| crystal | symmetry | functional | remark | ω$_{max}$(Γ) [cm⁻¹] |
|---|---|---|---|---|
| CsRbGeI$_{6}$ | F-43m | DFT-PBEsol | without LO-TO splitting | 163 |
| K2PtF6 | P-3m1 | DFT-PBE | without LO-TO splitting | 557 |
| PbPt3S4 | Pmmm | PET-OMAD-S (machine-learned potential) | without LO-TO splitting | 443 |
| PbB$_{2}$SnO$_{6}$ | R-3 | MACE-MPA-0 (machine-learned potential) | without LO-TO splitting | 1157 |